First-principles data

[PBEsol at r²SCAN's lattice] quartz (SiO2) in P3_221, nearest-neighbor Ga_Si–S_O pair, defect charge +2, C1 point symmetry: S-O bond distance at the defect site = 1.608 Å